Computed values

r2SCAN+rVV10 gives the reaction Ru(EtCp)2 → C14H17Ru* + H* (by C-H scission; Ru(EtCp)2 = bis(ethylcyclopentadienyl)ruthenium) at a full inhibitor layer of 2,2,6,6-tetramethyl-3,5-heptanedione (enol) (bound by Hthd → C11H19O2* + ½ H2; 1.9 per nm²), less one molecule per cell, on bare Ru(0001) slab (1.57 nm² supercell) (remark: the inhibitors move aside, over an unknown barrier) a Bader charge of the reacting Ru atom at the transition state of 0.07 e, a Bader charge of the reacting C atom at the transition state of -0.23 e and a Bader charge of the reacting H atom at the transition state of 0.00 e.